Relaxed structures from a DFT study of the reaction As4(g) → As4* (adsorption of a growth species) on clean InAs(111)B-2×2

They can include metastable forms and reference structures, such as a clean host or a free molecule. Learned potentials proposed many of the starting structures, and made any amorphous part.

A slab (As52H18In36), relaxed in r2SCAN+rVV10 with the first 45 atoms held:
106
Lattice="14.8993 0 0 7.4496 12.9031 0 0 0 30" pbc="T T F"
H 3.526 0.086 6
H 5.761 1.204 6
H 13.061 3.011 6
H 10.976 4.388 6
H 13.211 5.505 6
H 5.611 7.312 6
H 18.425 8.689 6
H 5.761 9.806 6
H 13.061 11.613 6
As 4.966 0 6.51
As 12.416 4.301 6.51
As 4.966 8.602 6.51
H 12.416 0 7.4
H 1.242 2.151 7.4
H 8.691 2.151 7.4
H 4.966 4.301 7.4
H 8.691 6.452 7.4
H 16.141 6.452 7.4
H 12.416 8.602 7.4
H 8.691 10.753 7.4
H 16.141 10.753 7.4
In 4.966 0 9.15
In 12.416 0 9.15
In 1.242 2.151 9.15
In 8.691 2.151 9.15
In 4.966 4.301 9.15
In 12.416 4.301 9.15
In 8.691 6.452 9.15
In 16.141 6.452 9.15
In 4.966 8.602 9.15
In 12.416 8.602 9.15
In 8.691 10.753 9.15
In 16.141 10.753 9.15
As 0 0 10.028
As 7.45 0 10.028
As 3.725 2.151 10.028
As 11.175 2.151 10.028
As 7.45 4.301 10.028
As 14.899 4.301 10.028
As 3.725 6.452 10.028
As 11.175 6.452 10.028
As 7.45 8.602 10.028
As 14.899 8.602 10.028
As 11.175 10.753 10.028
As 18.624 10.753 10.028
In 14.813 0 12.627
In 7.36 4.301 12.629
In 14.811 8.604 12.629
In 7.423 0 12.703
In 11.238 2.105 12.657
In 3.79 2.201 12.66
In 14.884 4.308 12.703
In 3.792 6.403 12.66
In 11.241 6.501 12.66
In 7.434 8.596 12.704
In 11.239 10.703 12.66
In 18.689 10.8 12.657
As 2.478 0 13.188
As 9.926 4.303 13.189
As 17.377 8.602 13.189
As 9.933 0 13.587
As 2.49 4.302 13.608
As 9.94 8.601 13.609
As 6.222 2.155 13.67
As 13.675 2.152 13.651
As 6.223 6.446 13.671
As 13.673 6.457 13.669
As 13.671 10.748 13.671
As 6.226 10.752 13.653
In 2.483 0.001 15.724
In 9.933 4.301 15.725
In 17.383 8.604 15.725
In 10.135 0 16.274
In 13.557 1.976 16.322
In 2.696 4.303 16.304
In 13.553 6.637 16.349
In 10.145 8.601 16.306
In 21.007 10.931 16.325
In 6.102 2.335 16.35
In 6.102 6.267 16.351
In 13.55 10.569 16.351
As 4.835 0.001 16.902
As 1.305 2.042 16.891
As 8.758 2.258 16.89
As 12.289 4.301 16.898
As 8.758 6.34 16.897
As 16.208 6.563 16.892
As 19.738 8.604 16.901
As 16.206 10.646 16.892
As 8.756 10.862 16.891
As 12.399 0.003 17.564
As 4.95 4.301 17.623
As 12.401 8.601 17.623
As 3.917 0.001 19.17
As 1.753 1.245 19.164
As 9.225 3.043 19.164
As 11.377 4.287 19.17
As 9.219 5.542 19.167
As 16.664 7.356 19.163
As 18.822 8.61 19.171
As 16.671 9.856 19.165
As 9.204 11.659 19.164
As 20.564 11.656 20.955
As 18.472 12.871 21.009
As 13.121 1.171 21.061
As 19.87 12.779 23.001

A slab (As52H18In36), relaxed in r2SCAN+rVV10 with the first 45 atoms held:
106
Lattice="14.8993 0 0 7.4496 12.9031 0 0 0 30" pbc="T T F"
H 3.526 0.086 6
H 5.761 1.204 6
H 13.061 3.011 6
H 10.976 4.388 6
H 13.211 5.505 6
H 5.611 7.312 6
H 18.425 8.689 6
H 5.761 9.806 6
H 13.061 11.613 6
As 4.966 0 6.51
As 12.416 4.301 6.51
As 4.966 8.602 6.51
H 12.416 0 7.4
H 1.242 2.151 7.4
H 8.691 2.151 7.4
H 4.966 4.301 7.4
H 8.691 6.452 7.4
H 16.141 6.452 7.4
H 12.416 8.602 7.4
H 8.691 10.753 7.4
H 16.141 10.753 7.4
In 4.966 0 9.15
In 12.416 0 9.15
In 1.242 2.151 9.15
In 8.691 2.151 9.15
In 4.966 4.301 9.15
In 12.416 4.301 9.15
In 8.691 6.452 9.15
In 16.141 6.452 9.15
In 4.966 8.602 9.15
In 12.416 8.602 9.15
In 8.691 10.753 9.15
In 16.141 10.753 9.15
As 0 0 10.028
As 7.45 0 10.028
As 3.725 2.151 10.028
As 11.175 2.151 10.028
As 7.45 4.301 10.028
As 14.899 4.301 10.028
As 3.725 6.452 10.028
As 11.175 6.452 10.028
As 7.45 8.602 10.028
As 14.899 8.602 10.028
As 11.175 10.753 10.028
As 18.624 10.753 10.028
In 14.814 0 12.627
In 7.361 4.301 12.629
In 14.811 8.603 12.629
In 7.422 0 12.703
In 11.24 2.105 12.657
In 3.79 2.202 12.66
In 14.883 4.307 12.704
In 3.792 6.403 12.66
In 11.242 6.501 12.66
In 7.434 8.596 12.704
In 11.239 10.703 12.66
In 18.69 10.799 12.657
As 2.479 0 13.188
As 9.927 4.302 13.188
As 17.377 8.601 13.188
As 9.932 0 13.584
As 2.49 4.302 13.609
As 9.94 8.601 13.609
As 6.222 2.155 13.669
As 13.676 2.151 13.654
As 6.223 6.446 13.671
As 13.674 6.457 13.671
As 13.671 10.747 13.669
As 6.227 10.752 13.653
In 2.481 0.002 15.724
In 9.934 4.303 15.724
In 17.384 8.605 15.724
In 10.134 0.003 16.27
In 13.555 1.972 16.325
In 6.101 2.334 16.349
In 2.695 4.303 16.305
In 10.145 8.603 16.305
In 13.552 10.567 16.349
In 21.005 10.929 16.325
In 6.103 6.265 16.351
In 13.554 6.637 16.352
As 4.837 -0.001 16.897
As 1.305 2.042 16.894
As 8.758 2.259 16.888
As 12.289 4.299 16.899
As 8.758 6.341 16.896
As 16.209 6.566 16.895
As 19.739 8.603 16.899
As 16.207 10.647 16.889
As 8.756 10.863 16.893
As 4.951 4.3 17.624
As 12.4 8.602 17.624
As 19.844 12.901 17.566
As 3.926 0 19.167
As 1.762 1.245 19.166
As 9.225 3.042 19.162
As 11.375 4.29 19.169
As 9.216 5.542 19.166
As 16.669 7.365 19.165
As 18.827 8.619 19.17
As 16.675 9.864 19.162
As 9.212 11.659 19.165
As 13.14 1.222 20.936
As 20.621 11.707 21.008
As 18.512 12.893 21.085
As 12.565 0.065 23
